Simulation summary

We ran HSE12s on the (100) surface plane of YAl3O6 (space group C2/c) (9.6 Å thick film) and found that its computed min. direct gap is 4.358 eV.

We ran PBEsol+D3(BJ) on a gallium-on-aluminum substitution (Ga_Al) (next to 11 Al and 1 Ge) in Al8Ge (space group I4/mmm) (1-in-24 replacement) (remark: doubtful: it includes the strain energy of another functional's geometry) and found that its substitution energy E_sub is 0.04 eV.

We ran HSE06 hybrid DFT on a neutral vacancy on the barium sublattice (V_Ba) in BaCu2Al3 (space group Cmcm) (24-atom simulation cell) and found that its density of states within about 0.4 eV of the Fermi energy is 0.277 states/eV per atom.

We ran SOGGA on Cu2Bi2O2SSe (space group P4mm) and found that its electron band mass is 0.18 m_0.